DFT results

We ran PBEsol on monoclinic InNbO2Te2 [P21] (+2% uniaxial strain along [001]) and found that its lattice constant a is 6.408 Å, its cell length b is 6.063 Å, its c lattice constant is 6.548 Å, its density ρ is 6.579 g/cm³, its average nearest-neighbor distance is 2.269 Å and its min. O–1NN distance is 1.824 Å.

When tetragonal C2HfMo [P4/mmm] is calculated with MACE-MPA-0 (machine-learned potential), the volume per atom is 11.4 Å^3/atom.

When a sheet of NbReS4 is calculated with PBE, the reciprocal of the direction-averaged inverse hole effective mass is 2.333 m_e.

We ran r2SCAN on SiO2 [P6222] (-0.5% uniaxial strain along [0001]) (remark: doubtful) and found that its reciprocal of the direction-averaged inverse hole effective mass is 2.861 m_e.

When a 2D form of CdI2 (-1% biaxial strain in its plane) is calculated with WC, the electron effective mass is 0.47 m_e.

When NbMnCoGa [F-43m] is calculated with SevenNet-l3i5 (machine-learned potential), the bulk modulus B_0 is 136 GPa.

When monoclinic InNbS2Se2 [Pm] (+1.5% uniaxial strain along [001]) is calculated with rev-vdW-DF2, the volume per atom is 24.5 Å^3/atom.

We ran HSE06@PBE on Ge3Si3N8 [R-3m] (+0.5% biaxial strain in the (0001) plane) and found that its calculated electronic band gap is 2.80 eV.